First-principles data

Within VASP (PBEsol), MoS2 with 10% WS2, doped with 10^20.7 cm⁻³ Ta, grown at 800 °C with anion share 1 and 10^−2 bar of hydrogen, annealed at 500 °C (remark: hydrogen from H2 or its compound with the anion, whichever gives it the lower chemical potential) is found to have a log10 hole carrier concentration (cm-3) of 20.70, an acceptor ionisation energy of 0.0992 eV, a decimal logarithm of the solubility in atoms per cubic centimetre of 20.48 and a supersaturation Δμ of 0.136 eV. Within r2SCAN+rVV10, the BLa3Sn (110) surface (Pm-3m) is found to have a surface energy σ of 1.0 J/m2. Within GGA-PBEsol, (111)-oriented germanium with a mixed monolayer (⅓ H, ⅔ CH3) under an applied strain of +1% (remark: counted from the hydrogen-terminated face) is found to have an induced surface stress Δσ_s of 0.00472 N/m. As3GeSc3Ti (Pm-3m) was studied in r2SCAN+rVV10, where its total magnetic moment per atom equals 0.0 Bohr magnetons per atom.